Simulation summary

With HSE06 hybrid DFT, we obtain for Mg<sub>6</sub>Si<sub>2</sub>NF (Fm-3m, No. 225) (+0.8% equibiaxial strain in (111)) a strain-induced change in total energy of 0.992 meV per atom and a mean in-plane stress σ<sub>∥</sub> (positive = tensile) of 1.263 GPa. Calculations on TiHf2S3Se3 (R3) with r2SCAN+rVV10 yield a conduction-band effective mass of 0.65 mₑ. Calculations on KBe<sub>2</sub>BO<sub>3</sub>H<sub>2</sub> (R32, No. 155) with SevenNet-l3i5 (machine-learned potential) (remark: doubtful: it relaxed to a cell whose proportions differ from the given one's by over 8%) yield a G<sub>VRH</sub> of 35.82 GPa, an aggregate Young's modulus Y (VRH) of 89.06 GPa, a C<sub>11</sub> of 210.8 GPa, a C<sub>12</sub> of 65.15 GPa, a C<sub>13</sub> of 20.00 GPa and a C<sub>33</sub> of 44.66 GPa. Calculations on FeNi<sub>2</sub>Te<sub>4</sub> (C2/m, No. 12) (+0.5% equibiaxial strain in (100)) with DFT (PBEsol) yield a largest Ni–ligand distance in the first coordination shell of 2.729 Å and a perpendicular strain ε<sub>⊥</sub> along the (100) normal of -0.509 %. Calculations on NpP (Pm-3m) with PBEsol+SOC yield a DOS within ~0.2 eV of E<sub>F</sub> of 1.977 states/eV per atom, a maximum local spin moment of 3.276 μ_B and a magnitude of the largest atomic orbital magnetic moment of 2.284 μ_B. In experiments on NpP (NaCl type, Fm-3m), the ordered moment is 2.3 μB (for Np, larger of two moments in 3+3- structure). With r2SCAN meta-GGA, we obtain for Ba<sub>2</sub>CaRuSe<sub>6</sub> (I4/m, No. 87) (+2.4% equibiaxial strain in (001), other strain components zero) a DOS within ~0.2 eV of E<sub>F</sub> of 0.519 states/eV per atom, a spin polarisation in the vicinity of the Fermi level of -47.05 %, a maximum local spin moment of 0.863 μ_B, a strain-induced change in total energy of 13.71 meV per atom and a mean in-plane stress σ<sub>∥</sub> (positive = tensile) of 2.248 GPa. With r2SCAN meta-GGA, we obtain for CrN (chromium(III) nitride) (P6<sub>3</sub>/mmc, No. 194) ([1-100] axis strained uniaxially by -3%) a DOS within ~0.2 eV of E<sub>F</sub> of 0.653 states/eV per atom, a strain-induced change in total energy of 13.84 meV per atom and an applied uniaxial stress (σ > 0 for tension) of -18.30 GPa. With PET-OMat-S (machine-learned potential), we obtain for Co3AgCu4 (Cm) a G<sub>VRH</sub> of 48.15 GPa, an aggregate Young's modulus Y (VRH) of 130.0 GPa, a ν (Hill average) of 0.350, an isotropic aggregate V<sub>P</sub> of 4.791 km/s, a polycrystalline transverse sound velocity of 2.302 km/s and a Debye temperature (elastic) of 333.7 K. With DFT (PBEsol), we obtain for ZnCoAl<sub>4</sub>O<sub>8</sub> (F-43m, No. 216) a volume per atom of 9.5 Å³ per atom. Calculations on C18H10I2N2 (P21/c) with MVS yield a calculated electronic band gap of 2.34 eV. With WC, we obtain for AgHBr<sub>2</sub> (I4/mcm, No. 140) a min. optical phonon freq. at Γ (imag. as negative) of 10.03 cm⁻¹. With r2SCAN0, we obtain for wurtzite MgTe (P63mc) (-3% uniaxial strain along [11-20]) a calculated E<sub>g</sub> (direct) of 4.312 eV, a strain-induced change in total energy of 3.765 meV per atom and an applied uniaxial stress (σ > 0 for tension) of -1.250 GPa. In the lab, unstrained MgTe (β, wurtzite, P63mc) shows a band gap of 3.49 eV (direct). Calculations on FeIr<sub>4</sub>Si<sub>2</sub> (R-3m, No. 166) with PET-OMat-S (machine-learned potential) yield a formation energy per atom of -0.39 eV per atom. Calculations on Cd2BiSbO6 (R-3) with PBEsol+D3 yield a hole conductivity effective mass (directional harmonic mean) of 1.686 mₑ. With HSE06 hybrid DFT, we obtain for Ba<sub>2</sub>PdAu<sub>3</sub>Ga<sub>4</sub> (P-4m2, No. 115) a min. optical phonon freq. at Γ (imag. as negative) of 25.60 cm⁻¹. Calculations on ordered Ti<sub>0.5</sub>Hf<sub>2.5</sub>Ta<sub>2</sub> (P4/mmm, No. 123) with PET-OMat-S (machine-learned potential) (remark: without LO-TO splitting) yield a maximum zone-center phonon frequency (no LO-TO splitting) of 170 cm⁻¹.